Computed values

[r2SCAN+rVV10] H-covered (0001) surface of GaN, reaction NH3(g) + H* → NH2* + H2(g) (exchange with a surface group; the molecule's H atom bonds to the surface group's H atom, and the rest of the molecule stays on the surface) at a surface Ga atom, H on three top atoms in four, 1.05 nm² cell: ZPE correction to the activation barrier, relative to the adsorbed state = -0.19 eV, ΔE_ZPE of the TS with respect to the separated reactants = -0.06 eV, zero-point energy correction to the adsorption energy before reaction = 0.13 eV, ΔE_ZPE of the overall reaction, from separated reactants to separated products = -0.11 eV
[r2SCAN+rVV10] otherwise hydrogen-terminated Si(001) 2x1 surface, reaction NH3(g) → NH2* + H* (dissociative adsorption) at the two atoms of one dimer (bare Ge and bare Ge), 2.36 nm² cell: ZPE correction to the activation barrier, relative to the adsorbed state = -0.20 eV, ΔE_ZPE of the TS with respect to the separated reactants = -0.08 eV, zero-point energy correction to the adsorption energy before reaction = 0.12 eV, ΔE_ZPE of the product state, referenced to the separated reactants = -0.04 eV